First-principles data

* pyrite-type PtP2: PBE rigidity modulus 118 GPa, elastic modulus 289 GPa
* NiK2F6 in Fm-3m, species: F2: r2SCAN+U energy cost of F2 loss 2.40 eV per molecule, mass of F2 liberated in step 1 per unit mass of starting material 15.1 %
* RhAu2ZnO4 in P2/m: r2SCAN E_compound − E_competing phases -11 meV/atom, N(E_F) 0.56 per eV per atom
* BaCdS2O8 in P-3c1: HSE06 calculated smallest direct gap 6.37 eV, ρ 4.07 g/cm3, E_compound − E_competing phases 13 meV/atom
* AgCs2I in R-3m: PBE ΔH_f -0.7 eV atom⁻¹
* RuUSb in P-62m: r2SCAN ρ 12.08 g/cm3, E_compound − E_competing phases 30 meV/atom, E_coh 5.28 eV atom⁻¹, N(E_F) 0.65 per eV per atom
* WTa2SnS6 in P6322: r2SCAN+rVV10 weight loss as sulfur in the first decomposition step 1.9 %
* α-MnSO4: PBEsol+U+V (U and V by linear response) PBEsol+U+V band gap 4.74 eV
* LaI2 in P21/m: r2SCAN+rVV10 ρ 5.26 g/cm3, E_compound − E_competing phases 39 meV/atom, E_coh 3.99 eV atom⁻¹
* Al4EuBaO8 in P-31m: PBEsol ΔE(f → empty bands) in the Hubbard-I limit 3.3 eV
* AcBa2SbO6 in R-3: HSE06 net magnetization 0.0 μB per atom
* Ga2Zn2CuV in P4/nmm: r2SCAN B_0 127 GPa
* ReScMgO6 in P-1: r2SCAN+rVV10 B_0 59 GPa
* PdNiO2 in R-3m, double counting: following, kelvin: 600: PBEsol+DMFT at 600 K magnetic-ion PDOS normalized to the total DOS at the poorer DMFT gap edge (0 when the gap is absent or determined by a wide band) 0.0 %
* CeNiAl in P-62m, compare: mixture: RPBE against the same mixture ΔE_RPBE vs. competing-phase mixture -88 meV/atom
* W2CuGdO8 in P2/c: r2SCAN+U ΔH_f -2.4 eV atom⁻¹
* Os3YB2 in P6/mmm: PBE ρ 13.97 g/cm3, E_compound − E_competing phases 60 meV/atom, E_coh 7.31 eV atom⁻¹, N(E_F) 0.48 per eV per atom
* MnMg2H7 in Pmn21: r2SCAN ΔH_f -0.2 eV atom⁻¹
* MnCsBr3 in P63/mmc: r2SCAN+U+rVV10 net magnetization 0.0 μB per atom
* Fe3As2O10H2 in P-1: r2SCAN+U ρ 4.23 g/cm3, E_compound − E_competing phases -9 meV/atom
* NOCl in Pnma: HSE06+D3 ΔH_f 0.0 eV atom⁻¹
* Zr4FeAl2 in Cmmm: r2SCAN V/N 19 Å³ per atom
* Ti2Co2Sn in P4/mbm: r2SCAN ρ 7.47 g/cm3, E_compound − E_competing phases 84 meV/atom, E_coh 4.73 eV atom⁻¹, N(E_F) 0.44 per eV per atom
* Sr4Zn3F14 in P-62m: r2SCAN net magnetization 0.0 μB per atom
* Li2Mg2Te3 in Immm: PBE ΔH_f -0.8 eV atom⁻¹
* CuRb2Br6 in C2/c: r2SCAN+rVV10 ΔH_f -1.0 eV atom⁻¹
* AlLi2Ge in F-43m: PBE calculated E_g 0.0 eV
* VSr3O5 in P4/mmm: r2SCAN+U+rVV10 calculated E_g 0.0 eV
* LaAlF6 in Fm-3m: HSE06 calculated smallest direct gap 9.27 eV
* WMnPb2O6 in R3m: r2SCAN+U min(donor d weight at VB edge, acceptor d weight at CB edge) 49 %
* PdF2 in R-3m: r2SCAN largest atomic magnetic moment 1.40 Bohr magnetons, spontaneous magnetization 0.62 T, absolute DOS spin polarization at E_F 100 %, energy by which FM order is favored over the best competing order 11 meV per magnetic atom
* CsAuAs in Cmce: r2SCAN V/N 37 Å³ per atom